| crystal | space group | system | functional | remark | result |
|---|---|---|---|---|---|
| potassium rubidium silver oxide (K2RbAg3O6) | #10 | - | r2SCAN | - | electron effective mass 0.79 m_e |
| Ca2AuZn4Si3 | P-4m2 | Zr substituting for Ca, 1 in 8 | r2SCAN | - | lattice constant a 4.090 Å; lattice constant c 10.66 Å; mean distance from the doped site to its 16 nearest neighbours 3.201 Å; change in volume per atom -1.323 % |
| Au2Cu2Sn | I4mm | neutral Sn-on-Au antisite (10-fold site), 25-atom cell, from the pure elements | LDA | doubtful: it includes the strain energy of another functional's geometry | formation energy 0.15 eV |
| AgPtAu2Al4 | P21 | - | HSE06 | - | volume 16.8 Å³/atom |
| Y3CuO6 | P-1 | - | r2SCAN+D3(BJ) | - | electron effective mass 1.91 m_e |
| Pd6Ni2AgSn3 intermetallic | #12 | - | r2SCAN | doubtful: it includes the strain energy of another functional's geometry | formation energy -0.32 eV/atom |
| Cd3Hg3Se2Te4 | #1 | bismuth incorporated on the tellurium sublattice (4-fold site), 1 out of 8 | HSE06 | - | computed widest gap near the Fermi level 0.417 eV; computed gap between filled and empty levels 0.000 eV |
| sodium magnesium zirconium selenide (Na2MgZrSe4) | #10 | - | r2SCAN | - | formation energy -1.52 eV/atom |
| Ti3Cu4Al2 intermetallic | #164 | - | PBEsol | - | magnetic moment 0.13 μB/atom |
| IrRhZnSi | F-43m | (110) surface, 4.2 Å film | LDA | doubtful: it includes the strain energy of another functional's geometry | surface energy 2.22 J/m2 |
| Nb6Mo5Pt intermetallic | #71 | (001) slab, 6.8 Å thick film | r2SCAN | - | mean distance to the nearest neighbour 2.729 Å; distance between the film's outermost nuclei 4.490 Å; shortest distance between two atoms 2.703 Å |
| aluminum sulfide (Al5S8) | #216 | carbon incorporated on the sulfur sublattice (3-fold site), 1 out of 32 | PBEsol | - | density of states within about 0.4 eV of the Fermi level 0.002 states/eV per atom |
| WMoSe2Te2 | Cm | sheet, 1 layer | optB88-vdW | - | electron effective mass 0.50 m_e |
| Nb3Cr intermetallic | #225 | - | PBEsol | - | density of states within about 0.4 eV of the Fermi level 1.274 states/eV per atom |
| CoCu7 intermetallic | #11 | (010) slab, 5.0 Å thick film | PBEsol | - | density of states within about 0.2 eV of the Fermi level 0.671 states/eV per atom |
| La3In2Ga2 intermetallic | #12 | (001) slab, 7.8 Å thick film | BLYP | - | work function 2.32 eV |